First-principles data

gas-phase oxidative addition of SiH2Cl2 to Mo(CO)5 to form MoH(SiHCl2)(CO)5 by transition-state theory with Eckart tunneling on PW6B95-D3(BJ)//ωB97X-D3(BJ) (ωB97X-V for some structures) (remark: the same calculation in ωB97M-V missed its lab check on rates; in ωB97M-V at 300 °C it's limited by collisions, so only an upper bound; overstated, as the saddle lies below the reactants; may be far slower at low pressure; another path may be far faster) => log₁₀ of the second-order rate constant (cm³ molecule⁻¹ s⁻¹) in the infinite-pressure limit at 100 °C -9.6, log₁₀ of the second-order rate constant (cm³ molecule⁻¹ s⁻¹) in the infinite-pressure limit at 200 °C -9.5, log₁₀ of the second-order rate constant (cm³ molecule⁻¹ s⁻¹) in the infinite-pressure limit at 300 °C -9.7, log₁₀ of the second-order rate constant (cm³ molecule⁻¹ s⁻¹) in the infinite-pressure limit at 400 °C -10.1
ligand redistribution MoI4(g) + SiH2Cl2(g) → MoClI3(g) + SiH2ClI(g) by transition-state theory with Eckart tunneling on r2SCAN-D4//ωB97X-D3(BJ) (remark: not checked against measurements) => log₁₀ of the second-order rate constant (cm³ molecule⁻¹ s⁻¹) in the infinite-pressure limit at 100 °C -27.4, log₁₀ of the second-order rate constant (cm³ molecule⁻¹ s⁻¹) in the infinite-pressure limit at 200 °C -24.7, log₁₀ of the second-order rate constant (cm³ molecule⁻¹ s⁻¹) in the infinite-pressure limit at 300 °C -22.9, log₁₀ of the second-order rate constant (cm³ molecule⁻¹ s⁻¹) in the infinite-pressure limit at 400 °C -21.6
abstraction HfF4(g) + CH3(g) → HfF3(g) + CH3F(g) by transition-state theory with Eckart tunneling on CCSD(T)//ωB97X-D3(BJ) (remark: not checked against measurements; strong spin-orbit coupling is left out; its basis overbinds saddles with such heavy atoms, so the barrier is probably too low) => log₁₀ of the second-order rate constant (cm³ molecule⁻¹ s⁻¹) in the infinite-pressure limit at 100 °C -43.3, log₁₀ of the second-order rate constant (cm³ molecule⁻¹ s⁻¹) in the infinite-pressure limit at 200 °C -36.7, log₁₀ of the second-order rate constant (cm³ molecule⁻¹ s⁻¹) in the infinite-pressure limit at 300 °C -32.4, log₁₀ of the second-order rate constant (cm³ molecule⁻¹ s⁻¹) in the infinite-pressure limit at 400 °C -29.3
the gas-phase protolysis RhF6 + HI → RhF5I + HF by transition-state theory with Eckart tunneling on r2SCAN-D4//ωB97X-D3(BJ) (remark: the same calculation in ωB97M-V missed its lab check on rates; in ωB97M-V at 300 °C it's limited by collisions, so only an upper bound; needs a change of spin, so may be far slower; overstated, as the saddle lies below the reactants; a path in another spin may be far faster) => log10 k_inf (quartet channel, T = 100 °C, k_inf in cm3 molecule-1 s-1) -9.6, log10 k_inf (quartet channel, T = 200 °C, k_inf in cm3 molecule-1 s-1) -9.6, log10 k_inf (quartet channel, T = 300 °C, k_inf in cm3 molecule-1 s-1) -9.5, log10 k_inf (quartet channel, T = 400 °C, k_inf in cm3 molecule-1 s-1) -9.5